{"formula": "CH2CO* fragmentation step giving CH2* + CO* on an W(110) slab", "xc": "rev-vdW-DF2", "remark": "this method missed its lab check", "activation energy from the adsorbed reactant [eV]": 0.72, "energy of the activated complex relative to the reactant in the gas phase [eV]": -2.27}
{"formula": "gas-phase dissociative electron attachment e⁻ + W(O)Me → WMe⁻ + O", "xc": "r²SCAN-D4//ωB97X-D3(BJ)", "remark": "not checked against measurements", "thermodynamic threshold (T = 0 K) [eV]": 6.77}
{"formula": "clean Cu(111)", "case": "reaction [C5H3N]H* + RuO4 → [C5H3N]ORuO2(OH)* at a full inhibitor layer of pyridine (bound by pyridine → C5H4N* + ½ H2; 4.7 per nm²), 1.48 nm² cell", "xc": "r²SCAN+rVV10", "remark": "not checked against measurements", "apparent activation energy relative to the separated reactants [eV]": -0.90, "activation barrier from the adsorbed state [eV]": 1.81, "reaction energy with the products still adsorbed, referenced to the separated reactants [eV]": -2.47}
{"formula": "hydrogen-passivated (2×1) reconstruction of the silicon (001) surface, outside the reaction site", "case": "reaction SiCl3* + H* → SiCl2* + HCl(g) (elimination from an adsorbed fragment; the group's Cl leaves with the other site's H, and its Si atom bonds to that site) at the two atoms of one dimer (Si-SiCl3 and Si-H), 2.36 nm² cell", "xc": "transition-state theory on ωB97M-V//r²SCAN+rVV10", "remark": "not checked against measurements", "log10 k (k in s⁻¹) at 400 °C": -10.9, "log10 k (k in s⁻¹) at 600 °C": -5.3, "log10 k (k in s⁻¹) at 800 °C": -1.7, "log10 k (k in s⁻¹) at 1000 °C": 0.7}
{"formula": "gas-phase reaction AlH2(CH3) → AlH + CH4", "xc": "rev-vdW-DF2//PBE0-D3(BJ)", "remark": "the same calculation in ωB97M-V missed its lab check on main-group barriers", "activation enthalpy at 298 K (one step) [kJ mol⁻¹]": 267.7}
{"formula": "gaseous GeMe(OH)2", "case": "name: dihydroxo(methyl)germanium", "xc": "binary-encounter-Bethe (BEB) theory on Hartree-Fock orbitals with an ωB97M-V threshold", "remark": "not checked against measurements", "total electron ionization cross section at 10 eV [Å²]": 0.229, "total electron ionization cross section at 12 eV [Å²]": 0.454, "total electron ionization cross section at 15 eV [Å²]": 1.05, "total electron ionization cross section at 20 eV [Å²]": 2.94, "total electron ionization cross section at 30 eV [Å²]": 5.96, "total electron ionization cross section at 50 eV [Å²]": 8.61}
{"formula": "a-Al2O3 between ruthenium (0001) contacts", "case": "O atom (bonded to 3 Al at 1.76 to 1.89 Å; 3.7 Å into the amorphous Al2O3 from the electrode's outer plane) in a stack", "xc": "r²SCAN ΔSCF", "remark": "atoms' shifts narrowly missed their lab check; one small model of the interface; the stack has a lower, rebuilt form; the shift's zero is unsure by a few tenths of an eV", "O 1s BE shift (reference: mean peak position in amorphous Al2O3, 3–5.5 Å from the metal) [eV]": 0.38}
{"formula": "4H-SiC", "case": "oxygen-phosphorus pair (O_i–P_Si), 4H polytype, charge 0, spin 1/2, on the hexagonal site of Si, about Cs symmetry, nucleus: P with 1 O at 1.59 Å and 3 C at 1.81 to 1.83 Å, part of the defect and with the most spin", "xc": "DD-PBE0 on HSE06 geometries", "remark": "this charge is never the stable one", "net unpaired spin inside the atomic Voronoi polyhedron [electrons]": 0.292}